First-principles data

SrCa2Pt (Pnma, No. 62), neutral Ca interstitial, 32-atom supercell, referenced to the pure elements
functional: BLYP
remark: doubtful: it includes the strain energy of another functional's geometry
E_f: 2.45 eV

SrCa5Ag6 (P2/m, No. 10), neutral Sr antisite on the Ca site (site 3 of 3), 24-atom supercell, referenced to the pure elements
functional: r2SCAN+rVV10
E_f: 0.19 eV